Calculated properties

Task: estimate the PBEsol result for Pd<sub>2</sub>AgSn in Fm-3m, #225.
Answer: elastic tensor component C<sub>44</sub> 72.43 GPa and Poisson's ratio (Voigt–Reuss–Hill average) 0.425

Task: estimate the PET-OMAD-S (machine-learned potential) result for B<sub>2</sub>PN in I-42d, #122.
Answer: elastic tensor component C<sub>44</sub> 232.7 GPa, Poisson's ratio (Voigt–Reuss–Hill average) 0.159, estimated Vickers hardness (empirical correlation) 31.00 GPa, aggregate compressional wave velocity V<sub>P</sub> 12.49 km/s, transverse sound velocity v<sub>t</sub> of the polycrystalline aggregate 7.956 km/s and Debye temperature from elastic constants 1275 K

Task: estimate the PET-OMat-S (machine-learned potential) result for Sc<sub>2</sub>TeSeH<sub>2</sub> in P-6m2, #187.
Answer: elastic tensor component C<sub>44</sub> 57.75 GPa, Poisson's ratio (Voigt–Reuss–Hill average) 0.200, aggregate compressional wave velocity V<sub>P</sub> 5.344 km/s, transverse sound velocity v<sub>t</sub> of the polycrystalline aggregate 3.274 km/s and Debye temperature from elastic constants 432.7 K

Q: What does PET-MAD-S 1.6 (machine-learned potential) give for CaB<sub>2</sub>SiO<sub>6</sub> in R-3, #148?
A: The elastic tensor component C<sub>44</sub> is 53.38 GPa, the Poisson's ratio (Voigt–Reuss–Hill average) is 0.265, the aggregate compressional wave velocity V<sub>P</sub> is 8.879 km/s, the transverse sound velocity v<sub>t</sub> of the polycrystalline aggregate is 5.019 km/s and the Debye temperature from elastic constants is 786.9 K.

Task: estimate the SevenNet-l3i5 (machine-learned potential) result for HfInTe<sub>2</sub> in R-3m, #166.
Answer: elastic tensor component C<sub>44</sub> 2.32 GPa and Poisson's ratio (Voigt–Reuss–Hill average) 0.293

Task: estimate the SevenNet-l3i5 (machine-learned potential) result for LaCu<sub>2</sub>Ag<sub>3</sub> in P6/mmm, #191.
Answer: elastic tensor component C<sub>44</sub> 29.05 GPa, Poisson's ratio (Voigt–Reuss–Hill average) 0.351, aggregate compressional wave velocity V<sub>P</sub> 3.750 km/s, transverse sound velocity v<sub>t</sub> of the polycrystalline aggregate 1.797 km/s and Debye temperature from elastic constants 223.1 K

Task: estimate the PET-MAD-S 1.6 (machine-learned potential) result for BiGaF<sub>6</sub> in R-3, #148.
Answer: elastic tensor component C<sub>44</sub> 35.80 GPa, Poisson's ratio (Voigt–Reuss–Hill average) 0.168, aggregate compressional wave velocity V<sub>P</sub> 2.875 km/s, transverse sound velocity v<sub>t</sub> of the polycrystalline aggregate 1.816 km/s and Debye temperature from elastic constants 244.5 K

Task: estimate the PET-OMat-S (machine-learned potential) result for InGa<sub>3</sub>P<sub>3</sub>Sb in P3m1, #156.
Answer: elastic tensor component C<sub>44</sub> 26.94 GPa, Poisson's ratio (Voigt–Reuss–Hill average) 0.263, estimated Vickers hardness (empirical correlation) 4.969 GPa, aggregate compressional wave velocity V<sub>P</sub> 4.729 km/s, transverse sound velocity v<sub>t</sub> of the polycrystalline aggregate 2.682 km/s and Debye temperature from elastic constants 305.9 K